[DFT-r2SCAN] FeNaP (P4/nmm): magnetic moment per atom = 0.00 μB/atom
[DFT-r2SCAN] CuNiSi (P6_3/mmc): volume per atom = 11.2 Å3/atom
[DFT-r2SCAN] B2TiV2 (Pmc2_1): bulk modulus = 237 GPa
[DFT-r2SCAN] Br8Li6Rh (I4/mmm): E_f = -1.45 eV per atom
[DFT-r2SCAN] Al3Cs2F13Tl2 (P4mm): E_f = -3.33 eV per atom
[DFT-r2SCAN] N3TaZn2 (Cmc2_1): magnetic moment per atom = 0.00 μB/atom
[DFT-r2SCAN] BeCl4Eu (I4_1/amd): E_f = -2.20 eV per atom
[DFT-PBE] Lu3Ni (Pnma): volume per atom = 24.0 Å3/atom